First-principles data

BaSrSc₆Ti₂Os₆Sb₂ [No. 129]; r²SCAN; calculated bandgap energy: 0.0 eV
Cs₂Mg₂(NH₂)Br₅ [No. 38]; HSE06; calculated bandgap energy: 5.3 eV
Y₂TeSe₂ [No. 166]; r²SCAN; calculated bandgap energy: 2.3 eV
GeSiO4 [C2]; HSE06; calculated bandgap energy: 6.2 eV
Li₅Ba₆Cu₅MgGe₄Si₂S₂₄ [No. 3]; r²SCAN; calculated bandgap energy: 1.3 eV
Cd₅Be₂O₇ [No. 5]; HSE06; calculated bandgap energy: 1.9 eV
RbLaZrO₄ [No. 113]; HSE06; calculated bandgap energy: 5.0 eV
LaHf₂N₃ [No. 186]; r²SCAN; calculated bandgap energy: 0.0 eV
lead monoxide [No. 148]; HSE06; calculated bandgap energy: 3.3 eV [measured: PbO (phase not stated): band gap = 2.8 eV]
AlSbO₃ [No. 182]; HSE06; calculated bandgap energy: 3.7 eV
Sr₃As₂O₄F₄ [No. 14]; HSE06; calculated bandgap energy: 5.2 eV
SrAlSbO [No. 186]; HSE06; calculated bandgap energy: 2.1 eV
rock-salt aluminium nitride; HSE06; calculated bandgap energy: 6.2 eV [measured: AlN (phase not stated): band gap = 6.2 eV (298 K, second group's measurement, ±0.1 eV, optical absorption)]
Na₂₃Sb₇S₃₂ [No. 5]; HSE06; calculated bandgap energy: 2.8 eV
Na₃LiWO₅ [No. 2]; evGW0; calculated bandgap energy: 6.4 eV
TlCu₂Te₂ [No. 139]; r²SCAN; calculated bandgap energy: 0.0 eV